Computed values

crystal & space group & functional & result \\
\hline
Cs3CuAu2Sb2 & C2/m & r2SCAN+rVV10 & enthalpy of formation -0.47 eV per atom \\
CdCuBS3 & C2221 & HSEsol & computed bandgap energy 2.61 eV \\
YbBrF & P4/nmm & r2SCAN & atomic volume 20.5 Å³/atom \\
Pd6Al2Ge & P-62m & r2SCAN & atomic volume 14.7 Å³/atom \\